{"formula": "monoclinic SnSi₄O₉", "sg": "C2", "case": "at 1.5 GPa", "xc": "HSE06", "remark": "doubtful", "hole effective mass (harmonic mean over directions) [m0]": 2.638}